Computed values

At the BEEF-vdW on rescaled rev-vdW-DF2 geometries level, a single Ag-for-Si substitution in the top atomic plane of the Si/Ti-terminated C54-TiSi2(131) slab (lattice constants ordered a < b < c) (remark: the same calculation in rev-vdW-DF2 missed its lab check on pure metals) shows a substitution energy of Ag for Si relative to bulk Ag and bulk Si of 0.94 eV and an E_seg (vs. equivalent site 4.6 Å deep, negative when this site is preferred) of -1.54 eV.